First-principles data

Within r²SCAN+rVV10, C4H6FO6Tb (C2/m, #12) is found to have an O 2p orbital occupancy per atom of 4.7, an O 2p-band center vs. VBM (occupied states) of -2.93 eV, a F 2p orbital occupancy per atom of 5.6 and a F 2p-band center vs. VBM (occupied states) of -2.62 eV. Au4InGe (C2/m, #12) was studied in r2SCAN meta-GGA, where its ρλ along the worst axis equals 29.7 ×10⁻¹⁶ Ω m². Ba4SnTeI2 (P2/m, #10) was studied in r²SCAN+rVV10, where its Bader volume averaged over Ba sites equals 31.9 Å³, its Bader volume averaged over Sn sites equals 62.0 Å³, its Bader volume averaged over Te sites equals 57.1 Å³ and its Bader volume averaged over I sites equals 57.5 Å³. Within r2SCAN meta-GGA, MgPdAu (Cm) is found to have a Bader volume averaged over Mg sites of 5.6 Å³, a Bader volume averaged over Pd sites of 21.1 Å³ and a Bader volume averaged over Au sites of 22.1 Å³. Within r2SCAN meta-GGA, AgPbSF (P4/nmm) is found to have an Ag 4d orbital occupancy per atom of 9.8, an Ag 4d-band center vs. VBM (occupied states) of -3.62 eV, a Pb 6s orbital occupancy per atom of 1.9, a Pb 6s-band center vs. VBM (occupied states) of -6.99 eV, a Pb 6p orbital occupancy per atom of 0.9 and a Pb 6p-band center vs. VBM (occupied states) of -4.17 eV. Within r2SCAN meta-GGA, Sc2MgCBi (P4/mmm, #123) is found to have a Bi 6p orbital occupancy per atom of 4.2 and a centroid of the occupied Bi 6p PDOS (EF = 0) of -3.84 eV. Within r2SCAN meta-GGA, TaV2Pd8 (C2/m, #12) is found to have an absolute local spin moment on V including SOC of 1.77 μ_B. Pt2HfAl (P63/mmc, #194) was studied in r2SCAN meta-GGA, where its partial DOS of Hf 5d states at EF per eV and Hf atom equals 0.62, its partial DOS of Pt 5d states at EF per eV and Pt atom equals 0.16 and its partial DOS of Al 3p states at EF per eV and Al atom equals 0.48.